First-principles data

We ran HSE06 on r2SCAN geometries on an O atom (bonded to 1 In, 1 Ga and 1 Zn; 3.91 Å from the defect) at an O vacancy holding one H (charge -1; as H on metal; the missing O was bonded to 1 In, 2 Ga and 1 Zn; nearest metals Ga at 1.9 Å, Ga at 2.2 Å, In at 2.3 Å, Ga at 2.9 Å and Zn at 3.0 Å) in amorphous InGaZnO4 of low density (4.75 g/cm³) (remark: such values missed their lab check; a learned potential made the glass; metals trap two of the electrons, and in HSE06 such forms are almost never as stable as charge +1) and found that its C_Q(¹⁷O) is 6.48 MHz.
We ran B2GP-PLYP-D3(BJ)//ωB97X-D3(BJ) on the gas-phase dissociative electron attachment e⁻ + BMe2(NH2) → BMe(NH2)⁻ + CH3 (remark: not checked against measurements) and found that its thermodynamic energy threshold E$_{thr}$ at 0 K is 4.41 eV.
When Fe_Ga at the ESF on the (0001) plane in GaN (P6$_3$mc, No. 186) (in the q = 0 charge state) is calculated with r2SCAN, the μ(Fe) at the nearest site to the fault plane is 3.89 μ_B and the m_Fe away from the fault (bulk-like site) is 3.91 μ_B.
When polar Pca2₁ HfO$_2$ containing Pr on 12.5% of cation sites together with compensating O-site vacancies on 3.12% of O sites (zero external stress, one Hf$_{28}$Pr$_4$O$_{62}$ SQS supercell, one domain, index 1 for the long axis and 3 for the polar axis, pointing along P relative to fluorite) is calculated with r2SCAN (remark: not checked against measurements; the polar phase is strongly distorted), the piezoelectric modulus e$_{33}$ is -0.56 C m⁻², the piezoelectric modulus e$_{31}$ is -0.63 C m⁻², the piezoelectric modulus e$_{32}$ is -0.70 C m⁻², the piezoelectric modulus e$_{15}$ is 0.08 C m⁻² and the piezoelectric modulus e$_{24}$ is 0.64 C m⁻².
When a surface Ge atom (bonded to 3 Ge, and to I of the adsorbate; 0.5 Å below the adsorbate-free surface's top heavy atom; one of 2 alike) beside reacted SiH2I2 (split into H2ISi (on Ge) and I (on Ge)) on clean Ge(100)-p(2×2) with buckled dimers (0.78 nm⁻² coverage) is calculated with PBEsol ΔSCF on r2SCAN+rVV10 geometries (remark: its lab check passed, but had no case like this; a 3p hole stands in for the 3d one; other products may be lower), the germanium 3d5/2 ionisation energy referred to the adsorbate-free surface's vacuum level after calibration against a single measured line is 34.16 eV and the Ge 3d5/2 chemical shift referenced to the substrate's own Ge 3d5/2 line is 0.34 eV.
When Co migration by the interstitial mechanism in Ti2AlC (P63/mmc) is calculated with PBEsol on r2SCAN geometries, the magnetic moment of Co at the transition state is 0.0 μ_B.
We ran HSE06 on an O vacancy near the interface of orthorhombic Hf0.5Zr0.5O2(100) on amorphous SiO2 (3.0 Å into the orthorhombic Hf0.5Zr0.5O2 from interface 1, at a site bonded to 2 Hf + 2 Zr) (remark: one site in one model; this method missed its lab check; includes rebonding) and found that its vertical level above valence band of orthorhombic Hf0.5Zr0.5O2 (charge -1 to 0) is 4.08 eV, its relaxation energy after the vertical transition from charge -1 to 0 is 1.01 eV and its mass-weighted displacement ΔQ between charge states 0 and -1 is 5.1 amu^½ Å.
When the reaction O-H* + AlHMe2 → O-AlMe2* + H2 (AlHMe2 = hydridodimethylaluminium) on methylated amorphous SiO$_2$ as a model for SiOCH, with 2.8 Si–CH$_3$ nm⁻² and 1.4 OH nm⁻² (supercell area of 1.45 nm²) is calculated with ωB97M-V//r2SCAN+rVV10 (remark: r2SCAN+rVV10 missed its lab check on barriers; one patch of a glass that a learned potential made; the slab may have a lower form), the activation barrier from the adsorbed state is 0.52 eV and the transition-state level, with the zero of energy at the separated reactants is -0.59 eV.